First-principles data

amorphous Ga-Zn oxide (Ga:Zn = 1:1), Zn atom (bonded to 4 O; 3.94 Å from the defect) at an O vacancy (charge +2; the missing O was bonded to 1 Ga and 2 Zn; nearest metals Zn at 2.5 Å, Zn at 2.5 Å, Ga at 2.8 Å, Ga at 3.1 Å and Ga at 3.4 Å) | LAK on r2SCAN geometries (remark: such values missed their lab check; a learned potential made the glass; includes a lasting rearrangement of the glass) | quadrupole coupling C_Q of ⁶⁷Zn: 16.7 MHz
amorphous indium gallium zinc oxide with an atomic ratio of In:Ga:Zn = 2:1:3, Zn atom (bonded to 4 O; 3.39 Å from the defect) at interstitial H (charge -1; as H on metal; nearest metals Zn at 1.7 Å, In at 1.9 Å, Zn at 2.9 Å, Zn at 3.4 Å and Ga at 3.5 Å) | LAK on r2SCAN geometries (remark: such values missed their lab check; a learned potential made the glass; usually not the lowest form at this charge; includes a lasting rearrangement of the glass; the sign means little, as η is near 1) | quadrupole coupling C_Q of ⁶⁷Zn: -24.5 MHz
amorphous ternary oxide containing gallium and zinc in a mole ratio of 1 to 2, Zn atom (bonded to 4 O; 3.25 Å from the defect) at an O vacancy with one H 2.1 Å away (charge +1; as H on metal; the missing O was bonded to 3 Ga; the metals nearest to the vacant site are Ga at 1.9 Å, Ga at 2.2 Å, Ga at 2.4 Å, Zn at 2.6 Å and Zn at 2.7 Å) | HSE06 on r2SCAN geometries (remark: such values missed their lab check; a learned potential made the glass) | quadrupole coupling C_Q of ⁶⁷Zn: 18.8 MHz
amorphous ternary oxide containing indium and zinc in a mole ratio of 1 to 2, Zn atom (bonded to 4 O; to 5 O without the defect; 3.84 Å from the defect) at an O vacancy (charge +2; the missing O was bonded to 2 In and 2 Zn; nearest metals Zn at 1.7 Å, In at 2.2 Å, In at 2.3 Å, Zn at 2.9 Å and Zn at 3.2 Å) | LAK on r2SCAN geometries (remark: such values missed their lab check; a learned potential made the glass) | quadrupole coupling C_Q of ⁶⁷Zn: 26.0 MHz
amorphous ternary oxide containing gallium and zinc in a mole ratio of 1 to 5, Zn atom (bonded to 4 O at 1.93 to 2.02 Å), defect-free, quenched sample 6 | LAK on r2SCAN geometries (remark: such values missed their lab check; a learned potential made the glass) | quadrupole coupling C_Q of ⁶⁷Zn: 30.2 MHz
amorphous ternary oxide containing indium and zinc in a mole ratio of 1 to 5, Zn atom (bonded to 4 O; 2.17 Å from the defect) at an O vacancy holding two H (charge +2; as one H on metal and a hydroxyl; the missing O was bonded to 4 Zn; nearest metals Zn at 1.9 Å, Zn at 2.0 Å, Zn at 2.2 Å, Zn at 2.4 Å and Zn at 2.7 Å) | LAK on r2SCAN geometries (remark: such values missed their lab check; a learned potential made the glass; the sign means little, as η is near 1) | quadrupole coupling C_Q of ⁶⁷Zn: 11.1 MHz
amorphous indium gallium zinc oxide with an atomic ratio of In:Ga:Zn = 5:1:6, Zn atom (bonded to 4 O; 3.53 Å from the defect) at an O vacancy with one H 2.7 Å away (charge -1; as H on metal; the missing O was bonded to 2 In and 2 Zn; the metals nearest to the vacant site are In at 1.7 Å, Zn at 1.9 Å, In at 2.0 Å, Zn at 2.7 Å and Ga at 3.6 Å) | HSE06 on r2SCAN geometries (remark: such values missed their lab check; a learned potential made the glass; it may ionize in a larger cell; metals trap two of the electrons, and in HSE06 such forms are almost never as stable as charge +1; the sign means little, as η is near 1) | quadrupole coupling C_Q of ⁶⁷Zn: -26.9 MHz
amorphous indium gallium zinc oxide with an atomic ratio of In:Ga:Zn = 3:1:2, Zn atom (bonded to 5 O; to 6 O without the defect; 3.79 Å from the defect) at an O vacancy holding one H (charge -1; as H on metal; the missing O was bonded to 3 In; nearest metals In at 1.9 Å, In at 2.2 Å, In at 2.2 Å, Zn at 3.5 Å and Zn at 3.5 Å) | r2SCAN (remark: such values missed their lab check; a learned potential made the glass; it may ionize in a larger cell; metals trap two of the electrons, and in HSE06 such forms are almost never as stable as charge +1; includes a lasting rearrangement of the glass) | quadrupole coupling C_Q of ⁶⁷Zn: 21.3 MHz | field-gradient asymmetry η: 0.49
amorphous indium gallium zinc oxide with an atomic ratio of In:Ga:Zn = 1:1:4, Zn atom (bonded to 4 O; 2.95 Å from the defect) at interstitial H (charge -1; as H on metal; nearest metals Zn at 1.6 Å, Zn at 1.8 Å, Zn at 2.7 Å, Zn at 3.0 Å and Ga at 3.1 Å) | r2SCAN (remark: such values missed their lab check; a learned potential made the glass; usually not the lowest form at this charge) | quadrupole coupling C_Q of ⁶⁷Zn: -14.1 MHz | field-gradient asymmetry η: 0.66